Computed values

r²SCAN+rVV10 predicts that the etch step (*Si)2(*SiBr)SiBr + NH3(g) → (*Si)2(*SiBr)Si(NH2) + HBr(g) (NH3 replacing Br) on (2×1)-reconstructed Si(100) surface with each dimer atom capped by a single Br (1.18 nm² cell) (remark: not checked against measurements) has an energy of adsorption before reaction (negative = favourable) of -0.20 eV, a ΔE_rxn with reactants and products at infinite separation of 0.40 eV, a final-state energy relative to the separated reactants (products still adsorbed) of 0.18 eV and a desorption energy of the gas-phase product of 0.22 eV.
r²SCAN ΔSCF on r²SCAN+rVV10 geometries predicts that a C atom (in C3H9OSi; bonded to 2 H, O and C) of the adsorbed product of the step O-H* + SiHMe(OEt)2 → O-SiHMe(OEt)* + EtOH on amorphous SiO2 with 4.1 OH groups/nm² (coverage 0.69 per nm²) (remark: not checked against measurements; one small patch, and a learned potential made the glass; the surface is metastable, as it has a lower form; the product may have lower forms) has a core-level C 1s binding-energy shift (relative to C bonded to 2 H, O and C in gaseous SiHMe(OEt)2) of -0.03 eV, an initial-state part of the C 1s shift (relative to C bonded to 2 H, O and C in gaseous SiHMe(OEt)2) of 0.68 eV and a final-state (screening) part of the C 1s shift (relative to C bonded to 2 H, O and C in gaseous SiHMe(OEt)2) of -0.71 eV.
r²SCAN + one-dimensional multiphonon theory with HSE06 coupling gives the carbon–carbon complex (C_{Ge}–C_{Ge}) in Ge (net spin 1 μB at charge -1 and 0 μB at charge -2) (remark: the spin is unsure; the pair isn't bound at some charges; one charge would lose its carrier to a band; from an extrapolated curve; other routes probably dominate; such values missed their lab check badly, and real capture can be far faster) a direct multiphonon-emission cross section for valence-band hole capture at 300 K, q = -2 of 2.3e-20 cm².
optB88-vdW//rev-vdW-DF2 gives the net deposition reaction ZrF4 (g) + 8 SiH3Cl (g) -> ZrSi2 (s) + 4 SiCl2 (g) + 2 SiF2 (g) + 12 H2 (g) (remark: this method missed its lab check, putting depositions too far uphill) an electronic energy of reaction of 7.47 eV, a reaction free energy at 200 °C with each gas at 1 bar of 1.69 eV, a reaction free energy at 300 °C with each gas at 1 bar of 0.62 eV and a reaction free energy at 400 °C with each gas at 1 bar of -0.47 eV.
r²SCAN+rVV10 predicts that rock salt Zn0.67Mg0.33O with Be on 4.17% of the cation sites (stress-free, one quasi-random Zn30Mg16Be2O48 cell) has an ECN(Zn) of 5.9, a mean Zn bond length of 2.119 Å, an ECN(Mg) of 5.9, a mean Mg bond length of 2.100 Å, an ECN(Be) of 3.0 and a mean Be bond length of 1.627 Å.
r²SCAN-D4//rev-vdW-DF2 predicts that solid Fe(C14H14O) (C14H14O has SMILES CC(CC([O-])=C1C=CC=C1)c1cc[cH-]c1) (molecular crystal, space group P212121, 4 formula units per primitive cell) (remark: the same calculation in rev-vdW-DF2 missed its lab check on differences between like compounds) has a static-lattice sublimation energy of 106.3 kJ/mol, a Δ_subH at 298 K of 100.4 kJ/mol and a D4 dispersion contribution to the static sublimation energy of 60.0 kJ/mol.
rev-vdW-DF2 predicts that the reaction Cu(hfac)(cod)(g) + 4 O2(g) + 5/3 NH3(g) → Cu(s) + cod(g) + 5 CO2(g) + 5/6 N2(g) + 6 HF(g) (cod: 1,5-cyclooctadiene, hfac: hexafluoroacetylacetonate) (remark: this method missed its lab check, putting depositions too far uphill) has an electronic energy of reaction of -17.85 eV, a reaction free energy at 200 °C with each gas at 1 bar of -22.33 eV, a reaction free energy at 300 °C with each gas at 1 bar of -23.21 eV and a reaction free energy at 400 °C with each gas at 1 bar of -24.10 eV.
ωB97M-V/SMD//B3LYP-D4 gives the reaction of H3PO4 with GaCl2(H2O)–NHGa(OH)2(H2O) (model compound for GaN) that cleaves the Ga–N linkage in aqueous solution (3 further explicit waters, etchant at 1 mol/L, a path on which the metal first binds the new group) (remark: this method missed its lab check; the metal has fewer neighbors than in many solids, so may react far more easily than its film; the metal may hold too few waters; ωB97M-V's barriers on metals are below measured ones; forms with a further bridge, which can be much lower, were left out) a gas-phase electronic energy component of the Gibbs free energy of activation at 25 °C of 7.3 kJ/mol, an implicit solvation term in ΔG‡ (25 °C) of 56.9 kJ/mol, a ΔZPE‡ at 25 °C of -6.1 kJ/mol, a thermal enthalpy contribution to ΔG‡ at 25 °C of -0.6 kJ/mol and a −TΔ‡S (25 °C) of 1.2 kJ/mol.
r²SCAN+rVV10//rev-vdW-DF2 gives Al(CH3)2Cl adsorbed on Al-terminated θ-CuAl2(001) precovered with 6.8 I per nm² (1.46 nm² cell) (remark: the same calculation in rev-vdW-DF2 missed its lab check on clean surfaces) a ΔE_ads (negative for stable adsorption) of -0.65 eV.
RPBE at r²SCAN's lattice gives C on As's site next to C on As's site in CuAu-I ordered InGaAs2 [P-4m2] (In and Ga in alternate (001) planes (the real alloy is mostly random), charge +2, C1 symmetry, local vibrational mode: the 2nd highest of 4 found about its light atoms) a harmonic vibrational frequency (64-site supercell, single k-point) of 407 cm⁻¹.
HSE06 on r²SCAN geometries gives InGaZnO4:Re (R3m, 11.1% substitution on the Zn site, [Re] = 1.4×10²¹ cm⁻³) (crystal with Ga and Zn in separate layers, periodic array of neutral dopants, at the undoped r2SCAN lattice, site symmetry 1, no spin-orbit coupling) (remark: not checked against measurements; another form is close in energy, and other methods may prefer it) a dopant-induced VB edge shift (host-core reference) of -0.125 eV, a spectral weight retained by the valence band edge of 63 %, a Re-projected weight of the valence-band edge of 0.6 %, a host-core-aligned shift of the conduction band minimum (CBM) with doping of -0.067 eV, a band-unfolding weight of the CBM state of 72 % and a Re character at the bottom of the conduction band of 9.6 %.
r²SCAN on r²SCAN+rVV10 geometries gives a surface O atom (bonded to 2 Hf, and to Zn of the adsorbate; 0.3 Å below the adsorbate-free surface's top heavy atom) beside intact adsorbed ZnEt2 on fluorinated monoclinic HfO2(001), with 7.6 bridging F per nm² (coverage 0.95 per nm²) (remark: one of several forms of this termination; the surface is metastable, as it has a lower form) a ground-state QTAIM charge of O of -1.23 e and a net Bader charge of the core-ionized oxygen atom, core-hole charge included of -0.76 e.
r²SCAN+rVV10 predicts that one Ne atom in amorphous InGaZnO4 (at one cell's lowest site, centred 2.53 Å from the nearest atom of the undisturbed glass, closest contact Ne to O 2.62 Å) (remark: not checked against measurements; a learned potential made the glass) has an insertion energy (from the gas phase, negative when bound) of 0.01 eV and a zero-point energy correction to the solution energy of 0.03 eV.
RPBE gives B segregant at the N-terminated Ir(111)/WC-type TaN(0001) coincidence interface (one solute atom per 1.02 nm², matched at 16:13 surface cells, rotated by 13.9°, TaN strained by 2.7% and 2.7%) (remark: not checked against measurements; an idealized interface, with no sites tried inside the TaN) a minimum segregation energy over all sites, relative to an interstitial site in bulk Ir (negative if bound) of -1.60 eV.
r²SCAN+rVV10 gives the α-PbO2 phase of TiO2 with 1 Gd substituting for Ti and 1 F for O per 16-formula-unit cell (lowest arrangement found, stress-free) (remark: this method missed its lab check; the rutile cell can't hold a distortion that may lower it; the α-PbO2-type cell is partly reconstructed; these methods wrongly put other TiO2 phases below rutile; the α-PbO2-type cell's phonons weren't tested) a relative energy (rutile = 0) of -46.0 meV per formula unit.
harmonic transition-state theory on optB88-vdW//rev-vdW-DF2 gives the reaction Mo(C6H6)2* → Mo(cyclo[CCHCHCHCHCH])(C6H6)* + H* on Mo(110) precovered with 9.1 CO per nm² (1.75 nm² cell) (remark: the same calculation in rev-vdW-DF2 missed its lab check on clean surfaces' barriers; the program warned about an electronic state; the barrier may be too low, as DFT didn't follow the whole path; DFT didn't follow the whole path; may be too fast, as any rise to the separated fragments isn't counted) a log10 of the forward rate constant in s⁻¹ at 200 °C of 6.4, a log10 of the forward rate constant in s⁻¹ at 300 °C of 7.5 and a log10 of the forward rate constant in s⁻¹ at 400 °C of 8.3.